Calculated properties

gaseous AgCl(NCMe) (NCMe: acetonitrile) was studied in PBE0-D3(BJ), where its permanent electric dipole moment equals 12.12 D, its HOMO eigenvalue equals -6.74 eV, its calculated HOMO/LUMO gap, ΔEH-L equals 5.71 eV, its ZPE equals 125.4 kJ/mol, its S°_298 equals 348 J/(mol K) and its ω of the strongest IR band (harmonic) equals 1457 cm⁻¹.
gaseous Ru(C6H6)(chd) (name: (benzene)(1,3-cyclohexadiene)ruthenium) was studied in ωB97M-V without VV10//ωB97X-D3(BJ), where its net dipole moment equals 2.11 D.